Calculated properties

am-In2O3, O atom (bonded to 3 In at 2.11 to 2.14 Å), defect-free, quenched sample 2
functional: HSE06 on r2SCAN geometries
remark: such values missed their lab check; a learned potential made the glass
oxygen-17 quadrupolar coupling C_Q: 5.24 MHz